First-principles data

Within DFT-r2SCAN, an O atom (bonded to 1 Ga and 3 Zn; 3.16 Å from the defect) at an O vacancy with one H 2.8 Å away (charge -1; as H on metal; the missing O was bonded to 3 Ga; the metals nearest to the vacant site are Ga at 1.5 Å, Ga at 1.6 Å, Ga at 2.5 Å, Zn at 3.3 Å and Zn at 3.7 Å) in a-GaZnO (Ga:Zn = 1:2) (remark: such values missed their lab check; a learned potential made the glass; metals trap two of the electrons, and in HSE06 such forms are almost never as stable as charge +1) is found to have a ¹⁷O C_Q of -1.71 MHz and an asymmetry parameter η of the electric field gradient tensor of 0.41.

A Zn atom (bonded to 4 O; 2.35 Å from the defect) at an O vacancy holding two H (charge +2; as one H on metal and a hydroxyl; the missing O was bonded to 1 In and 3 Zn; nearest metals Zn at 1.9 Å, Zn at 2.0 Å, In at 2.2 Å, Zn at 2.2 Å and Zn at 2.8 Å) in a-InZnO (In:Zn = 1:2) was studied in HSE06 on r2SCAN geometries (remark: such values missed their lab check; a learned potential made the glass), where its nuclear quadrupole coupling constant C_Q of ⁶⁷Zn equals 31.3 MHz.

the homogeneous gas-phase protolytic reaction between ReF6 and HCl producing ReClF5 and HF was studied in PBE0-D3(BJ)//ωB97X-D3(BJ) (remark: the same calculation in ωB97M-V missed its lab check on transition metals' reaction enthalpies; strong spin-orbit coupling is left out), where its ΔH of reaction at 298 K equals 3.0 kJ/mol.

Within RPBE//rev-vdW-DF2, the reaction Al(CH3CH(CH2)CH3)F2* → Al(CH3CH(CH2)CH3)F* + F* on Al/Ru-terminated RuAl(110) (remark: the top lies below the separated reactants or products) is found to have a forward barrier Ea,fwd, referenced to the adsorbed reactant of 0.53 eV and a TS energy vs. gas-phase reactant of -0.10 eV.

An N atom (in C2H7GaN; bonded to 2 H and Ga; accepting an H bond from O) of the adsorbed product of the step O-GaEt2* + NH3 → O-GaEt(NH2)* + C2H6 (earlier: GaEt3 binds at O-H and loses Et as C2H6) on α-cristobalite SiO2(101) with 4.9 single silanols per nm² (coverage 0.61 per nm²) was studied in HSE06 ΔSCF on r2SCAN+rVV10 geometries (remark: not checked against measurements; the product may have lower forms), where its N 1s XPS peak shift in binding energy, referenced to N with 3 bonded H neighbours in NH3 vapour equals -1.13 eV.

Within DFT-r2SCAN, a Ga atom (neighbours O at 1.85, 1.88, 1.90 and 1.92 Å; H at 1.91 Å; nearest metal Ga at 3.02 Å; 1.91 Å from the defect) at an O vacancy with one H 4.1 Å away (charge 0; as H on metal; the missing O was bonded to 1 In and 2 Ga; the metals nearest to the vacant site are In at 1.7 Å, Ga at 2.3 Å, Zn at 2.3 Å, Zn at 3.8 Å and Ga at 3.8 Å) in low-density a-InGaZnO4 (ρ = 4.75 g/cm³) (remark: not checked against measurements; a learned potential made the glass; this method's Ga and In couplings were 30 to 70% too small in two measured radicals; the isotropic part lacks core polarization; this form is never the stable one in HSE06) is found to have a ⁶⁹Ga isotropic HFC constant of 65.1 MHz, a ⁶⁹Ga hyperfine tensor eigenvalue closest to zero of 61.4 MHz, a principal value of A(⁶⁹Ga) with the second-largest magnitude of 61.7 MHz and a ⁶⁹Ga hyperfine principal value (largest in magnitude) of 72.1 MHz.

The zinc-sulfur pair (Zn(Ga)–S(As)) in zinc-blende gallium arsenide (charge 0, atom: S with 3 Ga at 2.44 Å and 1 Zn at 2.50 Å, part of the defect) was studied in DFT-r2SCAN, where its net Bader charge on S in the ground state equals -0.88 e.

Within HISS, Ag on Ga's site in zinc-blende GaP (space group F-43m) (net spin 1 μB at charge -1 and 0 μB at charge -2) is found to have a generalized coordinate change ΔQ, charge states -1/-2 of 1.78 amu^½ Å and a largest single-atom relaxation between charge states -1 and -2 of 0.07 Å.

An N atom (in NH4, which has no bond to the surface; bonded to 4 H; donating 5 H bonds to O) of reacted NH3 (turned into NH4 (with H from the slab, with no bond to the surface)) on OH-terminated α-Al2O3(0001) with terminal and bridging OH densities of 5.1 and 5.1 nm⁻², respectively (coverage 0.73 per nm²) was studied in HSE06 ΔSCF on r2SCAN+rVV10 geometries (remark: other products may be lower), where its N 1s binding energy (referenced to the vacuum level of the adsorbate-free surface, calibrated to one measured line) equals 407.15 eV.

Within r2SCAN-D4//ωB97X-D3(BJ), the gas-phase dissociative ionization e⁻ + SiCl3(hfac) → SiCl2(hfac)⁺ + Cl + 2 e⁻ (hfac: hexafluoroacetylacetonato) (remark: not checked against measurements) is found to have a thermochemical threshold at 0 K of 10.01 eV.

Within rev-vdW-DF2, the reaction Rh(C2H4)2(acac)* → Rh(CH3C(O)CHC(CH2)O)(C2H4)2* + H* on Rh(111) precovered with 5.1 C2H5 per nm² (1.57 nm² cell, acac: acetylacetonate) (remark: this method missed its lab check on clean surfaces' barriers; the barrier may be too high, as the path starts above the reactants' lowest state; it binds differently on the clean surface) is found to have a ΔEa,app (covered − clean), with gas-phase reference states of 2.77 eV.

acid hydrolysis of the Ge–O bond in the SiGe cluster model Ge(SiH3)3-OH by aqueous H3O⁺ (3 further explicit waters, etchant at 1 mol/L, associative path) was studied in ωB97M-V/C-PCM//B3LYP-D4 (remark: this method missed its lab check), where its effective activation Gibbs energy at 25 °C (maximum rise above the lowest preceding minimum, reactants included) equals 34.9 kJ/mol and its log10 k (Eyring, per bond, k in s⁻¹, 25 °C, 1 M etchant) equals 6.7.